First-principles data

bare α-Al2O3(0001), recoil ejection of O from the surface, kick 50° from the outward normal at a random open azimuth to the O atom, which has 3 O-Al bonds to the surface and lies 0.14 Å below the highest atom, 1.37 nm² cell at 0 K, one trajectory after a recoil of 15.08 eV / r2SCAN molecular dynamics / restoring force F acting on the recoiling O atom at 6.21 fs 1.17 eV/Å / restoring force F acting on the recoiling O atom at 12.51 fs 2.23 eV/Å / restoring force F acting on the recoiling O atom at 19.26 fs 0.32 eV/Å / restoring force F acting on the recoiling O atom at 26.87 fs 1.03 eV/Å / restoring force F acting on the recoiling O atom at 35.14 fs 1.08 eV/Å / restoring force F acting on the recoiling O atom at 42.84 fs 0.84 eV/Å